Calculated properties

* Bi₂CaMg₂ [P3̄m1]: AMSET without the carriers' screening of phonons (r2SCAN's bands fitted to HSE06's, with spin-orbit coupling) share of polar phonons in the pure crystal's scattering of holes at 600 K 97 %, ratio of the best axis's peak power factor with holes at 600 K by AMSET to the worst axis's at that doping 1.2, peak power factor with holes at 600 K by AMSET along the best axis 14.3 μW/(cm K²), conductivity with 10¹⁹ holes per cm³ at 600 K by AMSET 90 S/cm, mobility with 10¹⁹ holes per cm³ at 600 K by AMSET 56 cm²/(V s)
* CdNa₂STe [P3m1]: AMSET without the carriers' screening of phonons (r2SCAN's bands fitted to HSE06's, with spin-orbit coupling) share of polar phonons in the pure crystal's scattering of holes at 600 K 95 %, ratio of the best axis's peak power factor with holes at 600 K by AMSET to the worst axis's at that doping 2.6, peak power factor with holes at 600 K by AMSET along the best axis 4.3 μW/(cm K²), conductivity with 10¹⁹ holes per cm³ at 600 K by AMSET 11 S/cm, mobility with 10¹⁹ holes per cm³ at 600 K by AMSET 7 cm²/(V s)
* HgMg₂Se₄Zn [I4̄2m]: AMSET without the carriers' screening of phonons (r2SCAN's bands fitted to HSE06's, with spin-orbit coupling) share of polar phonons in the pure crystal's scattering of holes at 600 K 96 %, ratio of the best axis's peak power factor with holes at 600 K by AMSET to the worst axis's at that doping 1.3, peak power factor with holes at 600 K by AMSET along the best axis 8.0 μW/(cm K²), conductivity with 10¹⁹ holes per cm³ at 600 K by AMSET 9 S/cm, mobility with 10¹⁹ holes per cm³ at 600 K by AMSET 6 cm²/(V s)
* ordered InAs₀.₅P₀.₅ [I4̄2d]: AMSET without the carriers' screening of phonons (r2SCAN's bands fitted to HSE06's, with spin-orbit coupling) share of polar phonons in the pure crystal's scattering of holes at 600 K 89 %, ratio of the best axis's peak power factor with holes at 600 K by AMSET to the worst axis's at that doping 1.1, peak power factor with holes at 600 K by AMSET along the best axis 37.2 μW/(cm K²), conductivity with 10¹⁹ holes per cm³ at 600 K by AMSET 79 S/cm, mobility with 10¹⁹ holes per cm³ at 600 K by AMSET 49 cm²/(V s)
* CdP2 [I4122]: AMSET without the carriers' screening of phonons (r2SCAN's bands fitted to HSE06's, with spin-orbit coupling) share of polar phonons in the pure crystal's scattering of holes at 600 K 99 %, ratio of the best axis's peak power factor with holes at 600 K by AMSET to the worst axis's at that doping 1.7, peak power factor with holes at 600 K by AMSET along the best axis 33.9 μW/(cm K²), conductivity with 10¹⁹ holes per cm³ at 600 K by AMSET 53 S/cm, mobility with 10¹⁹ holes per cm³ at 600 K by AMSET 33 cm²/(V s)
* CdHgMg₂Se₄ [I4̄2m]: AMSET without the carriers' screening of phonons (r2SCAN's bands fitted to HSE06's, with spin-orbit coupling) share of polar phonons in the pure crystal's scattering of holes at 600 K 96 %, ratio of the best axis's peak power factor with holes at 600 K by AMSET to the worst axis's at that doping 1.5, peak power factor with holes at 600 K by AMSET along the best axis 7.9 μW/(cm K²), conductivity with 10¹⁹ holes per cm³ at 600 K by AMSET 8 S/cm, mobility with 10¹⁹ holes per cm³ at 600 K by AMSET 5 cm²/(V s)
* Cu₂S₂SiTe₂Zn [C2]: AMSET without the carriers' screening of phonons (r2SCAN's bands fitted to HSE06's, with spin-orbit coupling) share of polar phonons in the pure crystal's scattering of holes at 600 K 95 %, ratio of the best axis's peak power factor with holes at 600 K by AMSET to the worst axis's at that doping 1.4, peak power factor with holes at 600 K by AMSET along the best axis 30.2 μW/(cm K²), conductivity with 10¹⁹ holes per cm³ at 600 K by AMSET 32 S/cm, mobility with 10¹⁹ holes per cm³ at 600 K by AMSET 20 cm²/(V s)
* CaTe₄Y₂ [P2/m]: AMSET without the carriers' screening of phonons (r2SCAN's bands fitted to HSE06's, with spin-orbit coupling) share of polar phonons in the pure crystal's scattering of holes at 600 K 98 %, ratio of the best axis's peak power factor with holes at 600 K by AMSET to the worst axis's at that doping 1.9, peak power factor with holes at 600 K by AMSET along the best axis 8.0 μW/(cm K²), conductivity with 10¹⁹ holes per cm³ at 600 K by AMSET 27 S/cm, mobility with 10¹⁹ holes per cm³ at 600 K by AMSET 17 cm²/(V s)
* AgGaO₄Zn₂ [I4̄2m]: AMSET without the carriers' screening of phonons (r2SCAN's bands fitted to HSE06's, with spin-orbit coupling) share of polar phonons in the pure crystal's scattering of holes at 600 K 85 %, ratio of the best axis's peak power factor with holes at 600 K by AMSET to the worst axis's at that doping 3.4, peak power factor with holes at 600 K by AMSET along the best axis 4.2 μW/(cm K²), conductivity with 10¹⁹ holes per cm³ at 600 K by AMSET 1 S/cm, mobility with 10¹⁹ holes per cm³ at 600 K by AMSET 1 cm²/(V s)
* CuGaTe₄Zn₂ [I4̄2m]: AMSET without the carriers' screening of phonons (r2SCAN's bands fitted to HSE06's, with spin-orbit coupling) share of polar phonons in the pure crystal's scattering of holes at 600 K 93 %, ratio of the best axis's peak power factor with holes at 600 K by AMSET to the worst axis's at that doping 1.0, peak power factor with holes at 600 K by AMSET along the best axis 19.8 μW/(cm K²), conductivity with 10¹⁹ holes per cm³ at 600 K by AMSET 74 S/cm, mobility with 10¹⁹ holes per cm³ at 600 K by AMSET 46 cm²/(V s)
* HgLi₂SnTe₄ [I4̄2m]: AMSET without the carriers' screening of phonons (r2SCAN's bands fitted to HSE06's, with spin-orbit coupling) share of polar phonons in the pure crystal's scattering of holes at 600 K 96 %, ratio of the best axis's peak power factor with holes at 600 K by AMSET to the worst axis's at that doping 1.1, peak power factor with holes at 600 K by AMSET along the best axis 8.9 μW/(cm K²), conductivity with 10¹⁹ holes per cm³ at 600 K by AMSET 21 S/cm, mobility with 10¹⁹ holes per cm³ at 600 K by AMSET 13 cm²/(V s)
* Sn2P2Se6 [Pc]: AMSET without the carriers' screening of phonons (r2SCAN's bands fitted to HSE06's, with spin-orbit coupling) share of polar phonons in the pure crystal's scattering of holes at 600 K 93 %, ratio of the best axis's peak power factor with holes at 600 K by AMSET to the worst axis's at that doping 2.7, peak power factor with holes at 600 K by AMSET along the best axis 6.1 μW/(cm K²), conductivity with 10¹⁹ holes per cm³ at 600 K by AMSET 6 S/cm, mobility with 10¹⁹ holes per cm³ at 600 K by AMSET 4 cm²/(V s)
* CdI2-type magnesium bromide [P3̄m1]: AMSET without the carriers' screening of phonons (r2SCAN's bands fitted to HSE06's, with spin-orbit coupling) share of polar phonons in the pure crystal's scattering of holes at 600 K 94 %, ratio of the best axis's peak power factor with holes at 600 K by AMSET to the worst axis's at that doping 1.4, peak power factor with holes at 600 K by AMSET along the best axis 3.1 μW/(cm K²), conductivity with 10¹⁹ holes per cm³ at 600 K by AMSET 3 S/cm, mobility with 10¹⁹ holes per cm³ at 600 K by AMSET 2 cm²/(V s)
* Cd₄Se₆Si [Cc]: AMSET without the carriers' screening of phonons (r2SCAN's bands fitted to HSE06's, with spin-orbit coupling) share of polar phonons in the pure crystal's scattering of holes at 600 K 97 %, ratio of the best axis's peak power factor with holes at 600 K by AMSET to the worst axis's at that doping 2.4, peak power factor with holes at 600 K by AMSET along the best axis 8.3 μW/(cm K²), conductivity with 10¹⁹ holes per cm³ at 600 K by AMSET 6 S/cm, mobility with 10¹⁹ holes per cm³ at 600 K by AMSET 3 cm²/(V s)
* ordered SnSe₀.₅S₀.₅ [Pmn2₁], temperature: 600, bands: hse06, carriers: holes, doping: 19: AMSET without the carriers' screening of phonons (r2SCAN's bands fitted to HSE06's, with spin-orbit coupling) share of polar phonons in the pure crystal's scattering of holes at 600 K 86 %, rate at which polar phonons scatter holes in the pure crystal at 600 K 107.1 per ps, Seebeck coefficient with 10¹⁹ holes per cm³ at 600 K by AMSET 366 μV/K
* skutterudite Ge₃Ir₂Se₃: AMSET without the carriers' screening of phonons (r2SCAN's bands fitted to HSE06's, with spin-orbit coupling) share of polar phonons in the pure crystal's scattering of holes at 600 K 98 %, ratio of the best axis's peak power factor with holes at 600 K by AMSET to the worst axis's at that doping 1.1, peak power factor with holes at 600 K by AMSET along the best axis 9.5 μW/(cm K²), conductivity with 10¹⁹ holes per cm³ at 600 K by AMSET 233 S/cm, mobility with 10¹⁹ holes per cm³ at 600 K by AMSET 145 cm²/(V s)
* I₂NbSe₂ [C2/m]: AMSET without the carriers' screening of phonons (r2SCAN's bands fitted to HSE06's, with spin-orbit coupling) share of polar phonons in the pure crystal's scattering of holes at 600 K 88 %, ratio of the best axis's peak power factor with holes at 600 K by AMSET to the worst axis's at that doping 8.1, peak power factor with holes at 600 K by AMSET along the best axis 9.1 μW/(cm K²), conductivity with 10¹⁹ holes per cm³ at 600 K by AMSET 5 S/cm, mobility with 10¹⁹ holes per cm³ at 600 K by AMSET 3 cm²/(V s)
* Sr3ThSe7 [Imm2]: AMSET without the carriers' screening of phonons (r2SCAN's bands fitted to HSE06's, with spin-orbit coupling) share of polar phonons in the pure crystal's scattering of holes at 600 K 97 %, ratio of the best axis's peak power factor with holes at 600 K by AMSET to the worst axis's at that doping 15.9, peak power factor with holes at 600 K by AMSET along the best axis 4.3 μW/(cm K²), conductivity with 10¹⁹ holes per cm³ at 600 K by AMSET 3 S/cm, mobility with 10¹⁹ holes per cm³ at 600 K by AMSET 2 cm²/(V s)
* AgGaSTe [Cc]: AMSET without the carriers' screening of phonons (r2SCAN's bands fitted to HSE06's, with spin-orbit coupling) share of polar phonons in the pure crystal's scattering of holes at 600 K 93 %, ratio of the best axis's peak power factor with holes at 600 K by AMSET to the worst axis's at that doping 2.8, peak power factor with holes at 600 K by AMSET along the best axis 9.6 μW/(cm K²), conductivity with 10¹⁹ holes per cm³ at 600 K by AMSET 28 S/cm, mobility with 10¹⁹ holes per cm³ at 600 K by AMSET 17 cm²/(V s)
* O₃SiZr [R3̄]: AMSET without the carriers' screening of phonons (r2SCAN's bands fitted to HSE06's, with spin-orbit coupling) share of polar phonons in the pure crystal's scattering of holes at 600 K 99 %, ratio of the best axis's peak power factor with holes at 600 K by AMSET to the worst axis's at that doping 3.9, peak power factor with holes at 600 K by AMSET along the best axis 6.7 μW/(cm K²), conductivity with 10¹⁹ holes per cm³ at 600 K by AMSET 14 S/cm, mobility with 10¹⁹ holes per cm³ at 600 K by AMSET 9 cm²/(V s)
* silicon (Si), temperature: 600, bands: hse06, carriers: holes, doping: 19: AMSET without the carriers' screening of phonons (r2SCAN's bands fitted to HSE06's, with spin-orbit coupling) share of polar phonons in the pure crystal's scattering of holes at 600 K 0.00 %, rate at which polar phonons scatter holes in the pure crystal at 600 K 0 per ps, Seebeck coefficient with 10¹⁹ holes per cm³ at 600 K by AMSET 444 μV/K
* half-Heusler CoNbSn: AMSET without the carriers' screening of phonons (r2SCAN's bands fitted to HSE06's, with spin-orbit coupling) share of polar phonons in the pure crystal's scattering of holes at 600 K 85 %, ratio of the best axis's peak power factor with holes at 600 K by AMSET to the worst axis's at that doping 1.0, peak power factor with holes at 600 K by AMSET along the best axis 128.5 μW/(cm K²), conductivity with 10¹⁹ holes per cm³ at 600 K by AMSET 35 S/cm, mobility with 10¹⁹ holes per cm³ at 600 K by AMSET 22 cm²/(V s)
* AlCdCuS₃ [Cm]: AMSET without the carriers' screening of phonons (r2SCAN's bands fitted to HSE06's, with spin-orbit coupling) share of polar phonons in the pure crystal's scattering of holes at 600 K 92 %, ratio of the best axis's peak power factor with holes at 600 K by AMSET to the worst axis's at that doping 60.4, peak power factor with holes at 600 K by AMSET along the best axis 21.3 μW/(cm K²), conductivity with 10¹⁹ holes per cm³ at 600 K by AMSET 12 S/cm, mobility with 10¹⁹ holes per cm³ at 600 K by AMSET 7 cm²/(V s)
* AlCuS₄Sn [Imma]: AMSET without the carriers' screening of phonons (r2SCAN's bands fitted to HSE06's, with spin-orbit coupling) share of polar phonons in the pure crystal's scattering of holes at 600 K 93 %, ratio of the best axis's peak power factor with holes at 600 K by AMSET to the worst axis's at that doping 1.1, peak power factor with holes at 600 K by AMSET along the best axis 31.1 μW/(cm K²), conductivity with 10¹⁹ holes per cm³ at 600 K by AMSET 13 S/cm, mobility with 10¹⁹ holes per cm³ at 600 K by AMSET 8 cm²/(V s)
* calcium bismuth tantalate (CaBi₂Ta₂O₉) [Cmc2₁]: AMSET without the carriers' screening of phonons (r2SCAN's bands fitted to HSE06's, with spin-orbit coupling) share of polar phonons in the pure crystal's scattering of holes at 600 K 91 %, ratio of the best axis's peak power factor with holes at 600 K by AMSET to the worst axis's at that doping 8.6, peak power factor with holes at 600 K by AMSET along the best axis 3.1 μW/(cm K²), conductivity with 10¹⁹ holes per cm³ at 600 K by AMSET 1 S/cm, mobility with 10¹⁹ holes per cm³ at 600 K by AMSET 0.0 cm²/(V s)
* Ag₂GeS₃ [Cmc2₁]: AMSET without the carriers' screening of phonons (r2SCAN's bands fitted to HSE06's, with spin-orbit coupling) share of polar phonons in the pure crystal's scattering of holes at 600 K 85 %, ratio of the best axis's peak power factor with holes at 600 K by AMSET to the worst axis's at that doping 4.6, peak power factor with holes at 600 K by AMSET along the best axis 9.0 μW/(cm K²), conductivity with 10¹⁹ holes per cm³ at 600 K by AMSET 9 S/cm, mobility with 10¹⁹ holes per cm³ at 600 K by AMSET 6 cm²/(V s)
* O₃Rb₂Sn₂ [R3̄m]: AMSET without the carriers' screening of phonons (r2SCAN's bands fitted to HSE06's, with spin-orbit coupling) share of polar phonons in the pure crystal's scattering of holes at 600 K 100 %, ratio of the best axis's peak power factor with holes at 600 K by AMSET to the worst axis's at that doping 1.3, peak power factor with holes at 600 K by AMSET along the best axis 2.1 μW/(cm K²), conductivity with 10¹⁹ holes per cm³ at 600 K by AMSET 35 S/cm, mobility with 10¹⁹ holes per cm³ at 600 K by AMSET 22 cm²/(V s)
* BeCdGe2P4 [I-4]: AMSET without the carriers' screening of phonons (r2SCAN's bands fitted to HSE06's, with spin-orbit coupling) share of polar phonons in the pure crystal's scattering of holes at 600 K 87 %, ratio of the best axis's peak power factor with holes at 600 K by AMSET to the worst axis's at that doping 1.1, peak power factor with holes at 600 K by AMSET along the best axis 45.0 μW/(cm K²), conductivity with 10¹⁹ holes per cm³ at 600 K by AMSET 114 S/cm, mobility with 10¹⁹ holes per cm³ at 600 K by AMSET 71 cm²/(V s)
* gallium(II) chloride (GaCl₂) [Pnna]: AMSET without the carriers' screening of phonons (r2SCAN's bands fitted to HSE06's, with spin-orbit coupling) share of polar phonons in the pure crystal's scattering of holes at 600 K 86 %, ratio of the best axis's peak power factor with holes at 600 K by AMSET to the worst axis's at that doping 3.3, peak power factor with holes at 600 K by AMSET along the best axis 0.6 μW/(cm K²), conductivity with 10¹⁹ holes per cm³ at 600 K by AMSET 0.00 S/cm, mobility with 10¹⁹ holes per cm³ at 600 K by AMSET 0.0 cm²/(V s)
* Bi₂PbS₄ [Pnma]: AMSET without the carriers' screening of phonons (r2SCAN's bands fitted to HSE06's, with spin-orbit coupling) share of polar phonons in the pure crystal's scattering of holes at 600 K 98 %, ratio of the best axis's peak power factor with holes at 600 K by AMSET to the worst axis's at that doping 1.7, peak power factor with holes at 600 K by AMSET along the best axis 6.0 μW/(cm K²), conductivity with 10¹⁹ holes per cm³ at 600 K by AMSET 18 S/cm, mobility with 10¹⁹ holes per cm³ at 600 K by AMSET 11 cm²/(V s)
* chalcopyrite lithium gallium telluride [I4̄2d]: AMSET without the carriers' screening of phonons (r2SCAN's bands fitted to HSE06's, with spin-orbit coupling) share of polar phonons in the pure crystal's scattering of holes at 600 K 96 %, ratio of the best axis's peak power factor with holes at 600 K by AMSET to the worst axis's at that doping 1.1, peak power factor with holes at 600 K by AMSET along the best axis 11.5 μW/(cm K²), conductivity with 10¹⁹ holes per cm³ at 600 K by AMSET 28 S/cm, mobility with 10¹⁹ holes per cm³ at 600 K by AMSET 17 cm²/(V s)
* AgGaGeS4 [P1]: AMSET without the carriers' screening of phonons (r2SCAN's bands fitted to HSE06's, with spin-orbit coupling) share of polar phonons in the pure crystal's scattering of holes at 600 K 91 %, ratio of the best axis's peak power factor with holes at 600 K by AMSET to the worst axis's at that doping 14.5, peak power factor with holes at 600 K by AMSET along the best axis 1.7 μW/(cm K²), conductivity with 10¹⁹ holes per cm³ at 600 K by AMSET 1 S/cm, mobility with 10¹⁹ holes per cm³ at 600 K by AMSET 0.0 cm²/(V s)